First-principles data

FeIr2Ni (space group P4/mmm) / r²SCAN (remark: not the ground state; doubtful) / net magnetization 0.48 μB/atom
FeCo2Mn (space group Pmmm) / GGA-PBE / net magnetization 0.70 μB/atom
Co6TiSiGe5 (space group P6mm) / LDA / net magnetization 0.00 μB/atom
CoPd (space group P4/mmm), +2% biaxial strain in the (001) plane / LDA / net magnetization 1.13 μB/atom [expt.: unstrained CoPd (phase not stated): saturation moment per atom 1.16 μB]
Co7Ge4 (space group P-6m2), +1.5% biaxial strain in the (0001) plane / PW91 / net magnetization 0.31 μB/atom
perovskite YCrO3, -2% biaxial strain in the (100) plane / revTPSS (remark: not the ground state) / net magnetization 0.60 μB/atom
CoNiCu2 (space group Pmm2), +0.5% uniaxial strain along [001] / r²SCAN / net magnetization 0.58 μB/atom
L12 FePt3 / r²SCAN (remark: not the ground state) / net magnetization 1.18 μB/atom [expt.: FePt3 (disordered, Fm-3m): saturation moment per atom 1 μB (disordered by plastic deformation, 24.9 at.% Fe)]
ordered Cs0.5Rb0.5Fe2As2 (space group Cmmm), -1.2% biaxial strain in the (100) plane / GGA-PBE / net magnetization 0.33 μB/atom
Li4Mn4PAs3 (space group Amm2) / GGA-PBE / net magnetization 0.53 μB/atom
MnFePd3Ni3 (space group P-4m2) / vdW-DF2 / net magnetization 1.22 μB/atom
Co (space group Im-3m) / LDA / net magnetization 1.67 μB/atom [expt.: saturation moment per atom 1.41 μB (bcc)]
CoRu3Ni2Si3 (space group I-4m2) / AM05 / net magnetization 0.20 μB/atom
Ni5Au8Cu2 (space group Immm) / GGA-PBE / net magnetization 0.03 μB/atom
FePt2Ni9 (space group P4/mmm) / GGA-PBE / net magnetization 0.79 μB/atom
V2GeO4F2 (space group Pnma), +2% biaxial strain in the (100) plane / GGA-PBEsol / net magnetization 0.44 μB/atom
MnVO3 (space group R-3) / HSEsol / net magnetization 0.80 μB/atom
Hf2Ta2Fe2C (space group I-4m2) / GGA-PBE / net magnetization 0.00 μB/atom
Co2Ag3Cu (space group P2/m) / WC / net magnetization 0.56 μB/atom
MnNiAl (space group P63/mmc), +2% uniaxial strain along [1-100], other dimensions held / LDA / net magnetization 1.06 μB/atom
FeCo3 (space group Pm-3m) / r²SCAN / net magnetization 2.03 μB/atom
Pb2FeTaO6 (space group P4/mmm), +1% biaxial strain in the (100) plane / GGA-PBE / net magnetization 0.42 μB/atom
MnFe2PdNi8 (space group Pmmm) / GGA-PBE / net magnetization 1.20 μB/atom
CdCoF4 (space group Cmmm), spins alternating (010) planes / HSE03 / net magnetization 0.00 μB/atom